First-principles data

Calculations on Ni6GeAs (space group P4/mmm) with r2SCAN meta-GGA yield an average Bader volume of Ni of 10.4 Å3, an average Bader volume of Ge of 12.4 Å3 and an average Bader volume of As of 13.8 Å3. Calculations on ScPt5Sb (space group P4/mmm) with r2SCAN meta-GGA yield an average Bader volume of Sc of 9.1 Å3, an average Bader volume of Pt of 19.1 Å3 and an average Bader volume of Sb of 16.7 Å3.